alpha-quartz SiO2 (space group P3221), C on O's site next to P on Si's site, net spin 0 μB at charge +3 and 1 μB at charge +2 / HSE06 (remark: one charge is never the lowest (negative U); the pair isn't bound at some charges; an unsure charge correction; one vibration describes it poorly; such barriers missed their lab check, and real ones can be far lower) / classical thermal barrier for hole capture from the 1D configuration-coordinate model, starting charge state +2 0.06 eV / E$_{b}$ (Marcus), hole capture, q = +2 0.09 eV
A-type lanthanum oxide, Ge–Si complex (Ge$_{\mathrm{La}}$–Si$_{\mathrm{La}}$), charge +1, spin 1/2, about C1 symmetry, nucleus: O with 1 Ge at 1.80 Å and 3 La at 2.51 to 2.72 Å, 1.8 Å from the atom with the most spin, mean of 2 alike / HSE06 (remark: this charge is never the stable one) / smallest-magnitude principal value of the ¹⁷O hyperfine tensor -23.3 MHz / ¹⁷O HFC principal value A$_{ii}$ (second largest in magnitude) -23.6 MHz / largest-magnitude principal value of the ¹⁷O hyperfine tensor -73.7 MHz / core-polarisation term of the isotropic ¹⁷O HFCC 13.2 MHz
porous carbon-doped oxide (SiCOH) with a methyl-to-silicon ratio of 2:3 (Si$_{27}$C$_{18}$O$_{45}$H$_{54}$ supercell), reaction Si-CH3 + CH3OH → Si-OCH3 + CH4 of one molecule with one Si-CH3 bond, at one 1.84 Å bond picked as typical, with the attacked Si bonded to 3 O and 1 C, and the leaving C to 3 H and 1 Si at angles of 111°, 111° and 111° to the bond / rev-vdW-DF2 on r2SCAN+rVV10 geometries (remark: the same calculation in r2SCAN+rVV10 missed its lab check on reaction energies; the glass is a bond-switching model) / reaction energy E$_{rxn}$ (w.r.t. the isolated molecule and bare glass, by-product outgassed, negative if downhill) -1.12 eV
Si0.5Ge0.5(100)-(2×1), with one H on each dimer atom, etch step (*Ge)2(*SiH)Ge• + HBr(g) → (*Ge)2(*SiH)GeBr + H(g) (the dangling bond taking Br from HBr), 1.22 nm² cell / RPBE//r2SCAN+rVV10 (remark: r2SCAN+rVV10 missed its lab check on barriers; a lower path may exist; no saddle was found; one random arrangement of the alloy; semilocal DFT tends to lower or remove radicals' barriers) / activation energy from the adsorbed state 0.88 eV